According to r²SCAN, hexagonal Eu7H12Cl2 (P-6) has a calculated direct gap E_g^dir of 0.70 eV.